DFT results

* amorphous InGaZnO4, Ga atom (neighbours O at 1.80, 1.86 and 1.87 Å; H at 1.60 Å; nearest metal In at 2.95 Å; 1.6 Å from the defect) at interstitial H (charge -1; as H on metal; nearest metals Ga at 1.6 Å, Zn at 1.8 Å, Zn at 2.9 Å, Zn at 3.2 Å and Zn at 3.3 Å): DFT (r2SCAN) (remark: such values missed their lab check; a learned potential made the glass; the structure isn't a minimum in HSE06; usually not the lowest form at this charge) nuclear quadrupole coupling constant C_Q of ⁷¹Ga 12.2 MHz, EFG tensor asymmetry 0.10
* a-Ga2O3, Ga atom (bonded to 4 O at 1.83 to 1.87 Å) (the 3rd highest in coupling of 3 such), non-defective cell, melt-quench realization 4: LAK on r²SCAN geometries (remark: such values missed their lab check; a learned potential made the glass) nuclear quadrupole coupling constant C_Q of ⁷¹Ga 12.2 MHz
* amorphous In-Ga oxide (In:Ga = 1:1), Ga atom (bonded to 4 O; 3.03 Å from the defect) at interstitial H (charge +1; as a hydroxyl; nearest metals In at 2.6 Å, In at 2.7 Å, In at 2.7 Å, In at 3.0 Å and Ga at 3.0 Å): DFT (r2SCAN) (remark: such values missed their lab check; a learned potential made the glass; includes a lasting rearrangement of the glass) nuclear quadrupole coupling constant C_Q of ⁷¹Ga 25.5 MHz, EFG tensor asymmetry 0.13